| crystal | symmetry | case | method | result | measured |
|---|---|---|---|---|---|
| dibarium magnesium disilicate | No. 15 | - | HSE06 | calculated band gap 6.2 eV | Ba2MgSi2O7 (phase not stated): band gap 7.44 eV (approximate, host of Eu-doped phosphor, photoluminescence excitation) |
| Tc3N2 | R-3m | - | r2SCAN | formation energy -0.1 eV per atom | - |
| Ba2FeTiO6 | No. 166 | - | r2SCAN | volume 13 Å³ per atom | - |
| Li4CoO4 | Cmcm | compare: mixture | PBE against the same mixture | energy in PBE above the mixture of its competing phases 69 meV per atom | - |
| NaVAs | No. 129 | - | r²SCAN+rVV10 | formation energy -0.6 eV per atom | - |
| (Se5S3)(Br2)2 | Cm | - | r²SCAN+D4 | density 3.43 g/cm³; energy above competing phases 75 meV/atom | - |
| Ti2FeSi2 | No. 12 | - | r2SCAN | density 4.94 g/cm³; energy above competing phases 60 meV/atom; cohesive energy 5.32 eV/atom; states at Fermi level 0.42 per eV per atom | - |
| CuFeOF3 | No. 5 | - | r²SCAN+U | magnetic moment 0.0 μB per atom | - |
| Y2BeSi3 | P6/mmm | - | r2SCAN | formation energy -0.7 eV per atom | - |
| Mn3Te4 | No. 227 | - | r2SCAN | volume 28 Å³ per atom | - |
| Cs2Au4SbP | I-4m2 | - | HSE06 | magnetic moment 0.0 μB per atom | - |
| CsBaNb2Se6 | No. 187 | - | r²SCAN+rVV10 | magnetic moment 0.0 μB per atom | - |
| As5N2S8Br5 | No. 1 | - | PET-MAD, harmonic (on a structure that the potential relaxed and DFT didn't) | lowest optical phonon at Γ (negative if imaginary) by a learned potential 15 cm⁻¹; highest phonon at Γ without the LO shift by a learned potential 1001 cm⁻¹; lowest phonon among the waves that double the cell (negative if imaginary) by a learned potential 7 cm⁻¹; top of the phonon spectrum by a learned potential 1001 cm⁻¹ | - |
| Ti2GaN | No. 194 | - | r2SCAN | magnetic moment 0.0 μB per atom | - |
| LiRuSn4 | No. 140 | - | r2SCAN | bulk modulus 78 GPa | - |
| Ba2InTaO6 | Fm-3m | - | r2SCAN | bulk modulus 160 GPa | - |
| alpha-LiNH2 | I-4 | - | r2SCAN | bulk modulus 29 GPa | - |
| LuCuTe2 | No. 156 | compare: mixture | PBE | volume in PBE 27.81 Å³ per atom; formation energy in PBE -0.806 eV per atom | - |
| Na5In2Te6 | No. 36 | - | r²SCAN+rVV10 | formation energy -0.9 eV per atom | - |
| HgSe2 | C2/m | - | optB86b-vdW | formation energy 0.0 eV per atom | - |
| Ca2CrRuO6 | No. 14 | - | r2SCAN | largest atomic moment 2.15 μB; magnetisation 0.42 T | - |
| ordered MoTe1.5Se0.5 | No. 160 | compare: mixture | LDA against the same mixture | energy in LDA above the mixture of its competing phases 12 meV per atom | - |
| LuYFe3Co | No. 166 | - | r2SCAN | density 8.51 g/cm³; energy above competing phases 24 meV/atom; cohesive energy 4.63 eV/atom; states at Fermi level 0.28 per eV per atom | - |
| GdCoGa | No. 62 | - | r2SCAN | density 8.59 g/cm³; energy above competing phases 117 meV/atom; cohesive energy 4.21 eV/atom; states at Fermi level 0.63 per eV per atom | - |